{"formula": "rhombohedral CoNiAl3", "sg": "R3m", "xc": "PW91", "DOS near EF (about ±0.4 eV) [states/eV per atom]": 0.825, "spin polarisation near the Fermi level [%]": -39.84, "maximum local spin moment [μ_B]": 1.182}
{"formula": "B2 NiMn", "sg": "Pm-3m", "xc": "r2SCAN", "DOS near EF (about ±0.4 eV) [states/eV per atom]": 0.527, "spin polarisation near the Fermi level [%]": -41.29, "maximum local spin moment [μ_B]": 3.684}
{"formula": "Ru2Ir2CuAl3", "sg": "I-4m2", "case": "Ge substituting for Al (site 2 of 2), 16.7% Ge", "xc": "PBEsol", "remark": "doubtful", "DOS near EF (about ±0.4 eV) [states/eV per atom]": 0.665}
{"formula": "hexagonal Ta2Nb3N5", "sg": "P-6m2", "case": "neutral tantalum vacancy (V_Ta), 40 atoms/cell", "xc": "PBE", "DOS near EF (about ±0.4 eV) [states/eV per atom]": 0.221}
{"formula": "hexagonal manganese diboride", "sg": "P6/mmm", "case": "neutral boron vacancy (V_B), 24 atoms/cell", "xc": "r2SCAN", "remark": "not the ground state", "DOS near EF (about ±0.4 eV) [states/eV per atom]": 0.332, "spin polarisation near the Fermi level [%]": 1.01, "net magnetic moment of the simulation cell (spin only) [μ_B]": 18.39, "maximum local spin moment [μ_B]": 2.465}
{"formula": "W3Mo5N8", "sg": "P3m1", "case": "O substituting for N (site 5 of 8), 12.5% O", "xc": "PBEsol", "DOS near EF (about ±0.4 eV) [states/eV per atom]": 0.463}
{"formula": "tetragonal RuPd", "sg": "P4/mmm", "xc": "PBE", "DOS near EF (about ±0.4 eV) [states/eV per atom]": 1.489, "G_VRH [GPa]": 111.9, "Young's modulus (Voigt–Reuss–Hill average) [GPa]": 290.0, "ħω_p (directional average) [eV]": 7.667, "ωp (basal plane) [eV]": 7.585, "c-axis Drude plasma frequency [eV]": 7.828}
{"formula": "triclinic Ni4Bi3AsP4", "sg": "P1", "xc": "AM05", "DOS near EF (about ±0.4 eV) [states/eV per atom]": 0.417}
{"formula": "tetragonal nickel(II) chromite", "case": "gold replacing nickel (Au_Ni), 1-in-4 replacement", "xc": "LDA", "DOS near EF (about ±0.4 eV) [states/eV per atom]": 0.521, "spin polarisation near the Fermi level [%]": 95.35, "net magnetic moment of the simulation cell (spin only) [μ_B]": 17, "maximum local spin moment [μ_B]": 2.596}
{"formula": "rhombohedral PbSi3", "sg": "R3m", "xc": "PBE", "DOS near EF (about ±0.4 eV) [states/eV per atom]": 0.133}
{"formula": "orthorhombic IrCoCu2Al4", "sg": "Cmm2", "case": "neutral aluminum-on-cobalt antisite (Al_Co), 32 atoms/cell", "xc": "LDA", "DOS near EF (about ±0.4 eV) [states/eV per atom]": 0.293}
{"formula": "monoclinic IrCo2NiSi4", "sg": "Pm", "case": "copper replacing cobalt (Cu_Co) (site 1 of 2), 1-in-8 replacement", "xc": "LDA", "DOS near EF (about ±0.4 eV) [states/eV per atom]": 0.328}
{"formula": "monoclinic CoNi3Si8", "sg": "C2/m", "case": "platinum replacing nickel (Pt_Ni) (site 2 of 2), 1-in-9 replacement", "xc": "rSCAN", "DOS near EF (about ±0.4 eV) [states/eV per atom]": 0.174}
{"formula": "monoclinic Hf3Nb3C5", "sg": "Cm", "case": "boron replacing carbon (B_C) (site 1 of 3), 20% B-doped", "xc": "PBE", "DOS near EF (about ±0.4 eV) [states/eV per atom]": 0.344}
{"formula": "W2CuAl5", "sg": "Cmmm", "case": "under +1.6% of biaxial strain in the (110) plane", "xc": "r2SCAN", "DOS near EF (about ±0.4 eV) [states/eV per atom]": 0.128}
{"formula": "AlB2-type scandium diboride", "xc": "r2SCAN", "DOS near EF (about ±0.4 eV) [states/eV per atom]": 0.270}
{"formula": "L12 Ag3In", "xc": "r2SCAN", "remark": "doubtful", "DOS near EF (about ±0.4 eV) [states/eV per atom]": 0.311}
{"formula": "cubic dipotassium hexachlorotungstate", "sg": "Fm-3m", "case": "cesium replacing potassium (Cs_K), 1-in-8 replacement", "xc": "PBE", "remark": "doubtful", "DOS near EF (about ±0.4 eV) [states/eV per atom]": 0.781}
{"formula": "B2 FeRh", "sg": "Pm-3m", "case": "Mn substituting for Fe, 25% Mn", "xc": "LDA", "DOS near EF (about ±0.4 eV) [states/eV per atom]": 1.124, "spin polarisation near the Fermi level [%]": -29.77, "net magnetic moment of the simulation cell (spin only) [μ_B]": 16.7, "maximum local spin moment [μ_B]": 3.420}
{"formula": "trigonal NbWS2Se2", "sg": "P3m1", "case": "chlorine replacing selenium (Cl_Se) (next to 3 Nb), 12.5% Cl-doped", "xc": "GFN1-xTB (tight binding)", "DOS near EF (about ±0.4 eV) [states/eV per atom]": 0.439}
{"formula": "RhO2", "sg": "P42/mnm", "xc": "PBE", "DOS near EF (about ±0.4 eV) [states/eV per atom]": 0.565}
{"formula": "orthorhombic NbTi3C4", "sg": "Pmmm", "case": "silicon replacing carbon (Si_C) (site 3 of 3), 1-in-16 replacement", "xc": "PBEsol", "DOS near EF (about ±0.4 eV) [states/eV per atom]": 0.281}
{"formula": "SrCu2Sb2", "sg": "Cmme", "case": "Pd substituting for Cu (5-fold site), 1 in 12", "xc": "PBE", "DOS near EF (about ±0.4 eV) [states/eV per atom]": 0.313}
{"formula": "tetragonal NbRu2Al", "sg": "P4/mmm", "case": "gallium replacing aluminum (Ga_Al), 12.5% Ga-doped", "xc": "LDA", "DOS near EF (about ±0.4 eV) [states/eV per atom]": 0.323}